Calculated properties

| Crystal | Space group | Case | Functional | Remark | Result |
|---|---|---|---|---|---|
| interstitial H near the GeO<sub>2</sub>/Ge(001) interface | - | d = 1.9 Å from interface 2 into the a-GeO<sub>2</sub>, q = +1: bonded to 1 O, q = -1: bonded to 1 Ge, Fermi level at the valence-band maximum of Ge, relative to H<sub>2</sub> molecules | r2SCAN | one site in one model; not checked against measurements | E^f (q = +1) -0.19 eV |
| CsCl-type RhAl(110)–rock-salt TaN(111)–CsCl-type RhAl(110) trilayer with 7 atomic planes of N-terminated TaN | - | stacking sequence from the bottom, 8:12:8 surface-cell match, coherency strain at most 2.9%, relative azimuthal rotation of close-packed rows between neighbours 7° then 7° | r2SCAN | this method missed its lab check; an idealized interface; a layer is distorted or partly rebuilt; counted to the lower form of the bare face | W<sub>ad</sub> of the TaN on the lower RhAl 1.37 J/m^2; W<sub>adh</sub> of the upper RhAl on TaN 1.28 J/m^2 |
| amorphous 3:2:1 indium-gallium-zinc oxide | - | In atom (with a share of the trapped electrons; neighbours O at 2.17, 2.19, 2.26, 2.29 and 2.35 Å; nearest metal In at 2.95 Å; 2.68 Å from the defect) at interstitial H (charge -1; as a hydroxyl; nearest metals Ga at 2.4 Å, Ga at 2.5 Å, Zn at 2.5 Å, In at 2.7 Å and In at 2.7 Å) | LAK on r²SCAN geometries | such values missed their lab check, which had only other elements; a learned potential made the glass; it may ionize in a larger cell; metals trap two of the electrons, and in HSE06 such forms are almost never as stable as charge +1 | ¹¹⁵In quadrupolar coupling constant C_Q 133 MHz; EFG asymmetry parameter η 0.12 |
| near-interface O dangling-bond defect (O bonded to two Hf) with additional H in a-HfO<sub>2</sub>/monolayer MoS<sub>2</sub> | - | in the amorphous HfO<sub>2</sub>, 1.4 Å away from interface 2 | HISS | one site in one model; a lower structure may be missing; not checked against measurements | passivation energy relative to molecular H<sub>2</sub>, E<sub>F</sub> at mid-gap of single-layer MoS<sub>2</sub>, negative when exothermic -2.58 eV |
| free-standing 6-cation-layer film of hexagonal P-3m1 La<sub>2</sub>O<sub>3</sub> with (0001) faces | - | indices w.r.t. 3.9×3.9×6.1 Å cell, 2×2 in-plane repeat, clean | r²SCAN+rVV10 | not checked against measurements | surface formation energy (mean of both faces) 0.97 J/m^2; ΔE with bulk hexagonal (P-3m1) as reference 270.8 meV per cation; abs. face-to-face vacuum-level offset 0.00 eV |
| HfZrO<sub>4</sub> (HZO) | Pc | N dopant on an O site next to a Si dopant on a Hf site, polar orthorhombic phase, Hf and Zr in alternate (001) planes, charge +2, at a 4-fold site of O, C1 symmetry, local vibrational mode: the highest of 4, mainly a stretch of O-N | RPBE at r²SCAN's lattice | its lab check passed, but had no case like this | harmonic frequency 1035 cm⁻¹ |
| a single Os adatom on Ru(0001) | - | - | RPBE | the same calculation in r2SCAN+rVV10 missed its lab check on metal adatoms | energy change on adsorbing an isolated atom on the surface (negative if bound) -5.784 eV |
| amorphous 3:1:1 indium-gallium-zinc oxide | - | O atom (bonded to 4 In; 2.64 Å from the defect) at an O vacancy holding one H (charge +1; as H on metal; the missing O was bonded to 3 In and 1 Zn; nearest metals In at 2.1 Å, In at 2.2 Å, Zn at 2.6 Å, In at 2.7 Å and Zn at 2.9 Å) | LAK on r²SCAN geometries | such values missed their lab check; a learned potential made the glass; the sign means little, as η is near 1 | ¹⁷O C_Q 2.75 MHz |
| monoclinic gallium oxide | - | Fe dopant on a Ga site next to a Si dopant on a Ga site, charge +1, spin 5/2, on the Ga site with 4 O at a mean 1.84 Å and the Ga site with 6 O at a mean 2.00 Å, about Cs symmetry, nucleus: Ga with 4 O at 1.83 to 1.87 Å, 3.34 Å from the atom with the most spin, mean of 2 alike | HSE06 | - | nuclear quadrupole coupling constant (NQCC) of gallium-69 15.1 MHz; EFG asymmetry parameter η 0.83; site spin magnetisation (Voronoi-cell integration) 0.005 electrons; net s-electron spin within the atom's projector augmented-wave sphere 0.001 electrons; spin-up minus spin-down p occupation in the atom's PAW sphere 0.003 electrons; atomic d spin population ρ<sub>d</sub> (PAW sphere) 0.002 electrons |
| thermal ALD of NiAl on Al/Ni-terminated NiAl(110) from Ni(dmap)2, then Al(CH3)3 | - | doses: 10 Pa for 2 s then 100 Pa for 10 s, with 5 s purges, dmap: 1-dimethylamino-2-propoxide | a mean-field microkinetic model on RPBE//rev-vdW-DF2 (worse than guessing on published processes) | this model missed its lab check; growth from the precursor alone may be false; the model has no sink for the precursor's carbon, so any that stays limits growth; no growth of NiAl; that may be false, as this functional puts deposition too far uphill | net Al growth per cycle at 100 °C 0.00 atoms/nm²; net Ni growth per cycle at 100 °C 0.00 atoms/nm² |
| Ti2AlN | P63/mmc | interstitial Li | r2SCAN | not checked against measurements | dissolution energy of Li, referenced to bulk Li 1.95 eV |
| zinc blende Zn<sub>0.67</sub>Mg<sub>0.33</sub>O doped with In on 12.5% of cation sites, charge-compensated by cation vacancies on 6.25% of cation sites | - | 0 GPa, Zn<sub>23</sub>Mg<sub>16</sub>In<sub>6</sub>O<sub>48</sub> quasirandom supercell, single configuration | r²SCAN+rVV10 | not checked against measurements | energy referenced to the wurtzite polymorph 38.2 meV per formula unit |